{"compound": "Y4SnTe4", "space_group": "C2/m", "system": "-1.5% biaxial strain in the (100) plane", "method": "r²SCAN", "density of states within about 0.2 eV of the Fermi energy [states/eV per atom]": 0.084, "strain energy per atom [meV atom⁻¹]": 3.696, "average in-plane stress (σxx + σyy)/2 (tensile > 0) [GPa]": -1.173}
{"compound": "Cu3AgIn5", "space_group": "I-4m2", "system": "+4.5% shear strain between [001] and [100]", "method": "PBEsol", "calculated energy gap [eV]": 0.00}